Computed values

Q: What does DFT (r2SCAN) give for Ba3Pt2Zn4 (C2/m, no. 12)?
A: The R(450 nm) is 43 %, the R(550 nm) is 52 %, the R(633 nm) is 56 % and the R(650 nm) is 57 %.

Q: What does DFT (r2SCAN) give for α-Ta5Si3?
A: The R(450 nm) is 46 %, the R(550 nm) is 51 %, the R(633 nm) is 53 % and the R(650 nm) is 53 %.

Q: What does DFT (r2SCAN) give for Sc5Cu2Bi (I4/mcm, no. 140)?
A: The R(450 nm) is 34 %, the R(550 nm) is 38 %, the R(633 nm) is 46 % and the R(650 nm) is 47 %.

Task: estimate the DFT (r2SCAN) result for Ba3In2Si3 (Cmcm, no. 63).
Answer: R(450 nm) 52 %, R(550 nm) 50 %, R(633 nm) 48 % and R(650 nm) 48 %

Q: What does DFT (r2SCAN) give for Sr3Pt4Si2 (C2/m)?
A: The R(450 nm) is 44 %, the R(550 nm) is 48 %, the R(633 nm) is 46 % and the R(650 nm) is 47 %.

Task: estimate the DFT (r2SCAN) result for Pt2NiAl (P4/mmm).
Answer: R(450 nm) 61 %, R(550 nm) 65 %, R(633 nm) 64 % and R(650 nm) 63 %

Task: estimate the DFT (r2SCAN) result for Ca5CuAg4 (P4/mmm, no. 123).
Answer: R(450 nm) 47 %, R(550 nm) 67 %, R(633 nm) 69 % and R(650 nm) 67 %

Task: estimate the DFT (r2SCAN) result for Ti4MnRu3 (P4/mmm, no. 123).
Answer: R(450 nm) 56 %, R(550 nm) 56 %, R(633 nm) 56 % and R(650 nm) 56 %

Task: estimate the DFT (r2SCAN) result for ScZnInSn (Pmmm, no. 47).
Answer: R(450 nm) 59 %, R(550 nm) 67 %, R(633 nm) 69 % and R(650 nm) 69 %

Task: estimate the DFT (r2SCAN) result for BaLaAl2Ge (Cmcm, no. 63).
Answer: R(450 nm) 44 %, R(550 nm) 47 %, R(633 nm) 45 % and R(650 nm) 45 %

Q: What does DFT (r2SCAN) give for La6In5Sn (Immm, no. 71)?
A: The R(450 nm) is 57 %, the R(550 nm) is 59 %, the R(633 nm) is 61 % and the R(650 nm) is 61 %.

Task: estimate the DFT (r2SCAN) result for Mg2Ru5GaP2 (P4/mbm, no. 127).
Answer: R(450 nm) 39 %, R(550 nm) 46 %, R(633 nm) 42 % and R(650 nm) 40 %

Task: estimate the DFT (r2SCAN) result for La2RhPtP2 (P-6m2).
Answer: R(450 nm) 42 %, R(550 nm) 33 %, R(633 nm) 40 % and R(650 nm) 42 %

Task: estimate the DFT (r2SCAN) result for La4YGa5 (P4/mmm, no. 123).
Answer: R(450 nm) 64 %, R(550 nm) 62 %, R(633 nm) 62 % and R(650 nm) 63 %

Q: What does DFT (r2SCAN) give for TmCu2Si2 (I4/mmm, no. 139)?
A: The R(450 nm) is 47 %, the R(550 nm) is 47 %, the R(633 nm) is 53 % and the R(650 nm) is 53 %.

Task: estimate the DFT (r2SCAN) result for Ag3Ga7 (C2/m, no. 12).
Answer: R(450 nm) 83 %, R(550 nm) 84 %, R(633 nm) 83 % and R(650 nm) 83 %

Q: What does DFT (r2SCAN) give for LaIrAl2 (R-3m, no. 166)?
A: The R(450 nm) is 49 %, the R(550 nm) is 46 %, the R(633 nm) is 52 % and the R(650 nm) is 54 %.

Q: What does DFT (r2SCAN) give for ZnAl8 (I4/mmm, no. 139)?
A: The R(450 nm) is 89 %, the R(550 nm) is 88 %, the R(633 nm) is 83 % and the R(650 nm) is 81 %.

Q: What does r2SCAN+rVV10 give for KZnBi (P63/mmc, no. 194)?
A: The R(450 nm) is 43 %, the R(550 nm) is 41 %, the R(633 nm) is 35 % and the R(650 nm) is 34 %.

Task: estimate the DFT (r2SCAN) result for La3Mg7Ge4 (C2/m, no. 12).
Answer: R(450 nm) 53 %, R(550 nm) 53 %, R(633 nm) 54 % and R(650 nm) 54 %

Q: What does DFT (r2SCAN) give for CaPt8P2 (C2/m, no. 12)?
A: The R(450 nm) is 53 %, the R(550 nm) is 55 %, the R(633 nm) is 58 % and the R(650 nm) is 59 %.

Task: estimate the DFT (r2SCAN) result for Ta4GaGe (P4/mcc, no. 124).
Answer: R(450 nm) 51 %, R(550 nm) 51 %, R(633 nm) 51 % and R(650 nm) 51 %

Task: estimate the DFT (r2SCAN) result for YCo4Sn2Ge4 (I-42m).
Answer: R(450 nm) 50 %, R(550 nm) 53 %, R(633 nm) 52 % and R(650 nm) 51 %

Task: estimate the DFT (r2SCAN) result for CrNi2Rh (P4/mmm, no. 123).
Answer: R(450 nm) 70 %, R(550 nm) 69 %, R(633 nm) 67 % and R(650 nm) 66 %

Q: What does DFT (r2SCAN) give for Zr4ON3 (Cmmm)?
A: The R(450 nm) is 72 %, the R(550 nm) is 81 %, the R(633 nm) is 83 % and the R(650 nm) is 83 %.

Q: What does DFT (r2SCAN) give for AgS (Cmcm)?
A: The R(450 nm) is 17 %, the R(550 nm) is 11 %, the R(633 nm) is 18 % and the R(650 nm) is 18 %.

Task: estimate the DFT (r2SCAN) result for Sc3Ni2Ag3 (P-62m, no. 189).
Answer: R(450 nm) 46 %, R(550 nm) 52 %, R(633 nm) 57 % and R(650 nm) 59 %

Q: What does r2SCAN+rVV10 give for MgSnSb (Cm)?
A: The R(450 nm) is 47 %, the R(550 nm) is 39 %, the R(633 nm) is 38 % and the R(650 nm) is 39 %.

Q: What does DFT (r2SCAN) give for CaNi3ZnC (P6/mmm, no. 191)?
A: The R(450 nm) is 45 %, the R(550 nm) is 51 %, the R(633 nm) is 53 % and the R(650 nm) is 52 %.

Q: What does DFT (r2SCAN) give for Ba2SbO4 (I4/mmm, no. 139)?
A: The R(450 nm) is 10 %, the R(550 nm) is 7 %, the R(633 nm) is 6 % and the R(650 nm) is 7 %.

Task: estimate the r2SCAN+rVV10 result for AuTe2Cl (Cmcm, no. 63).
Answer: R(450 nm) 46 %, R(550 nm) 50 %, R(633 nm) 48 % and R(650 nm) 47 %

Task: estimate the DFT (r2SCAN) result for Ca2CuSn3 (Pmm2, no. 25).
Answer: R(450 nm) 47 %, R(550 nm) 52 %, R(633 nm) 46 % and R(650 nm) 46 %